{"compound": "dried a-SiO₂ with strained, exposed Si atoms and 1.4 free OH groups per nm²", "system": "surface O atom (bonded to Si, and to Si of the adsorbate; 0.9 Å below the adsorbate-free surface's top heavy atom) beside reacted SiH3(NiPr2) (split into C6H16NSi (on O) and H (on Si)), coverage 0.69 per nm²", "method": "r²SCAN ΔSCF on r²SCAN+rVV10 geometries", "remark": "its lab check passed, but had no case like this; one small patch, and a learned potential made the glass; the surface is metastable, as it has a lower form; other products may be lower", "binding energy Eb of the oxygen 1s level with respect to the vacuum level of the surface without adsorbates (calibrated to one measured line) [eV]": 537.51, "O 1s BE shift from the substrate signal [eV]": -0.66, "initial-state component of the O 1s binding energy shift with respect to the substrate line [eV]": -0.41, "final-state contribution to the O 1s core-level shift relative to the substrate peak [eV]": -0.25}